First-principles data

According to GGA-PBEsol, Si substituting for Al in C11b Cr2Al (space group I4/mmm) (1 in 9) (remark: doubtful: it includes the strain energy of another functional's geometry) has a substitution energy of -0.57 eV.